Simulation summary

La3SiCl3 (Pm-3m) | phonons alone in PBEsol, at 300 K | mean free path of electrons at 300 K: 6.4 nm
CeCo6Ni6B6 (R-3m) | DFT-r2SCAN | largest atomic moment: 0.70 μB | magnetisation: 0.17 T | size of the spin polarisation at Fermi level: 39 %
NH4I (P4/nmm) | rev-vdW-DF2 | density: 2.96 g/cm³ | energy above competing phases: -80 meV/atom; vs experimental value: NH4I (rock-salt (B1), Fm-3m): density = 2.515 g/cm³
AcHO (R-3m) | DFT-r2SCAN | net magnetic moment: 0.00 μB/atom
LuNbN2 (P63/mmc) | r²SCAN+rVV10 | volume: 11.6 Å³/atom
lanthanum magnesium titanate (La2MgTiO6) (Pmma) | DFT-r2SCAN | electronic permittivity: 4.93 | lowest optical vibration: -80 cm⁻¹ | highest vibration at Γ, with the longitudinal shift: 738 cm⁻¹
CsAu3 (P-62m) | DFT-r2SCAN | net magnetic moment: 0.00 μB/atom
B2 TiFe | phonons alone in r²SCAN, at 300 K | mean free path of electrons at 300 K in r2SCAN: 37.9 nm
hafnium diselenide (HfSe2) (P-3m1), temperature: 300 | Boltzmann equation in PET-MAD (on a structure that the potential relaxed and DFT didn't) | free path beyond which half of the heat is carried at 300 K by the Boltzmann equation in a learned potential: 57.6 nm
antiperovskite Fe3AgN | DFT-r2SCAN | formation energy: 0.04 eV/atom
Rb3AgO (P63/mmc), element: Ag | DFT-r2SCAN | lowest frequency by r2SCAN among the optical phonons at the zone's centre and the waves that double the cell: 6 cm⁻¹
ReNiRu2 (Pmm2) | DFT-r2SCAN | formation energy: 0.04 eV/atom
NaN3 (C2/m) | r²SCAN, of the electrons alone, at long wavelengths | refractive index: 1.528 | birefringence: 0.417; vs experimental value: NaN3 (R-3m): refractive index = 1.52 (along c), size of the birefringence = 0.36 (at 589 nm)
SrPd2H3 (I4/mmm) | DFT-PBEsol | formation energy: -0.50 eV/atom
α-mercurous molybdate | r²SCAN+D4 | volume: 16.2 Å³/atom
CaNiGeN (P4/nmm) | phonons alone in r²SCAN, at 300 K | mean free path of electrons at 300 K in r2SCAN: 9.1 nm